Calculated properties

According to ωB97M-V//ωB97X-D3(BJ), the GaFI + I channel of gas-phase GaFI2 dissociation (remark: not checked against measurements) has a D_0 of 2.72 eV.

At the ωB97M-V//ωB97X-D3(BJ) level, the CF2I + I channel of gas-phase CF2I2 dissociation (remark: not checked against measurements) shows a D_0 of 1.97 eV.

At the r²SCAN-D4//ωB97X-D3(BJ) level, the AsH2 + I channel of gas-phase AsH2I dissociation (remark: not checked against measurements) shows a D_0 of 2.04 eV.

At the ωB97M-V//ωB97X-D3(BJ) level, the gas-phase dissociation Hdmap → CH2NMe2 + CH3CHOH (parent molecule: 1-dimethylamino-2-propanol) (remark: not checked against measurements) shows a D_0 of 3.34 eV.

At the CCSD(T)//ωB97X-D3(BJ) level, the gas-phase dissociation SiHClBr → SiHBr + Cl (remark: not checked against measurements) shows a D_0 of 3.26 eV.

At the B2GP-PLYP-D3(BJ)//ωB97X-D3(BJ) level, the SeCl + O channel of gas-phase SeOCl dissociation (remark: not checked against measurements) shows a D_0 of 3.88 eV.

At the B2GP-PLYP-D3(BJ)//ωB97X-D3(BJ) level, the gas-phase dissociation InCl2(NMe3) → InCl2 + NMe3 (remark: not checked against measurements) shows a D_0 of 1.20 eV.

According to CCSD(T)//ωB97X-D3(BJ), the gas-phase dissociation ZrCl4 → ZrCl3 + Cl (remark: not checked against measurements) has a D_0 of 4.88 eV.

According to PBE0-D3(BJ)//ωB97X-D3(BJ), the gas-phase dissociation CoMe(CO)2 → CoMe(CO) + CO (remark: not checked against measurements) has a D_0 of 0.95 eV.

According to B2GP-PLYP-D3(BJ)//ωB97X-D3(BJ), the gas-phase dissociation ZrCl3(StBu) → ZrCl3 + StBu (remark: not checked against measurements) has a D_0 of 3.79 eV.

At the PBE0-D3(BJ)//ωB97X-D3(BJ) level, bond scission in a free Os(OH)3 molecule to form Os(OH)2 and OH (remark: not checked against measurements; includes a large, rough spin-orbit shift; a ground state's spin is unsure) shows a D_0 of 3.49 eV.

According to PBE0-D3(BJ)//ωB97X-D3(BJ), the AlBr + Cl channel of gas-phase AlClBr dissociation (remark: not checked against measurements) has a D_0 of 3.13 eV.

According to PBE0-D3(BJ)//ωB97X-D3(BJ), the gas-phase dissociation Zn(NCO) → Zn + NCO (remark: not checked against measurements) has a D_0 of 1.99 eV.

According to ωB97M-V//ωB97X-D3(BJ), the Te(SH) + H channel of gas-phase TeH(SH) dissociation (remark: not checked against measurements) has a D_0 of 2.56 eV.

At the r²SCAN-D4//ωB97X-D3(BJ) level, the gas-phase dissociation Hf(NMe2)3(NEtMe) → Hf(NMe2)3 + NEtMe (remark: not checked against measurements) shows a D_0 of 3.84 eV.

At the B2GP-PLYP-D3(BJ)//ωB97X-D3(BJ) level, the SeS + S channel of gas-phase SeS2 dissociation (remark: not checked against measurements) shows a D_0 of 2.07 eV.

According to r²SCAN-D4//ωB97X-D3(BJ), the gas-phase dissociation HfF4(OMe2) → HfF4 + Me2O (remark: not checked against measurements) has a D_0 of 0.89 eV.

According to r²SCAN-D4//ωB97X-D3(BJ), bond scission in a free SeO(OH) molecule to form SeO and OH (remark: not checked against measurements) has a D_0 of 2.53 eV.

At the r²SCAN-D4//ωB97X-D3(BJ) level, the gas-phase dissociation SbHBr2 → SbHBr + Br (remark: not checked against measurements) shows a D_0 of 2.76 eV.

At the B2GP-PLYP-D3(BJ)//ωB97X-D3(BJ) level, the HfF2(NH2) + F channel of gas-phase HfF3(NH2) dissociation (remark: not checked against measurements) shows a D_0 of 6.91 eV.

At the ωB97M-V//ωB97X-D3(BJ) level, the gas-phase dissociation GaBr3(NCMe) → GaBr2(NCMe) + Br (NCMe: acetonitrile) (remark: not checked against measurements) shows a D_0 of 3.68 eV.

At the PBE0-D3(BJ)//ωB97X-D3(BJ) level, the TaCl + F channel of gas-phase TaFCl dissociation (remark: not checked against measurements; includes a large, rough spin-orbit shift; a ground state's spin is unsure) shows a D_0 of 6.72 eV.

According to B2GP-PLYP-D3(BJ)//ωB97X-D3(BJ), the ZrI2 + O channel of gas-phase ZrOI2 dissociation (remark: not checked against measurements) has a D_0 of 7.75 eV.

At the r²SCAN-D4//ωB97X-D3(BJ) level, the gas-phase dissociation BMeI2 → BI2 + CH3 (remark: not checked against measurements) shows a D_0 of 4.01 eV.